{"formula": "La2Pt", "sg": "I4/mcm", "xc": "DFT (LDA)", "formation energy [eV per atom]": -0.71}
{"formula": "Na2AgCuTe2", "sg": "P-6m2", "xc": "PBE0", "theoretical E_gap [eV]": 1.84}
{"formula": "MgB", "sg": "R-3m", "xc": "TPSS", "electronic density of states near the Fermi level (within about 0.2 eV) [states/eV per atom]": 0.227, "Fermi velocity averaged over the Fermi surface [10⁵ m/s]": 7.071}
{"formula": "Hf3N4", "sg": "Fd-3m", "xc": "DFT (r2SCAN)", "lowest Γ-point phonon frequency excluding acoustic modes (imaginary reported as negative) [cm⁻¹]": 67.92, "lattice thermal conductivity at 300 K, averaged over x, y and z [W/(m·K)]": 13.80, "orientation-averaged phonon thermal conductivity at 300 K for isotopically pure material [W/(m·K)]": 13.87}